Computed values

gaseous MoO2Cl2(OMe2)⁺, doublet, in loosely held pieces, cation of: dichloro(dimethyl ether)dioxomolybdenum by ωB97X-D3(BJ) => smallest Mo–O separation 1.666 Å, smallest Mo–Cl separation 2.213 Å
gaseous Mo(acac), name: (acetylacetonato)molybdenum by ωB97X-D3(BJ) (remark: a ground state's spin is unsure) => min. Mo-O distance (centre to ligand) 2.011 Å, maximum Mo–O distance (central atom to ligand) 2.214 Å, angle between two Mo–O bonds 85 °